First-principles data

crystal; system; theory; remark; O 1s binding energy (referenced to the vacuum level of the adsorbate-free surface, calibrated to one measured line) [eV]; XPS chemical shift of O 1s from the substrate component [eV]
a-SiO2 (4.1 OH/nm²); "surface O atom (bonded to Si, and to Si of the adsorbate; accepting an H bond from O; 0.4 Å below the adsorbate-free surface's top heavy atom) beside the adsorbed product of the step O-SiPh(OMe)2* + H2O → O-SiPh(OH)(OMe)* + MeOH (earlier: SiPh(OMe)3 binds at O-H and loses OMe as MeOH), coverage = 0.69/nm2"; HSE06 ΔSCF on r²SCAN+rVV10 geometries; "its lab check passed, but had no case like this; one small patch, and a learned potential made the glass; the surface is metastable, as it has a lower form; the product may have lower forms"; 538.30; 0.13